Calculated properties

Formula & Space group & System & Theory & Remark & Mean phonon-defect scattering rate from the force-constant change alone (1 THz) [ns⁻¹] \\
\hline
β-Ga2O3 & C2/m & Ta on Ga's site, octahedral Ga site, charge +2, no free-carrier scattering, 1e20 defects/cm³ & PBEsol (partly with r2SCAN force constants) + T-matrix and Boltzmann transport & the same calculation in r2SCAN missed its lab check on dopants that give free carriers; the defect's scattering is probably a little low; the longest shear waves are probably too slow & 0.69 \\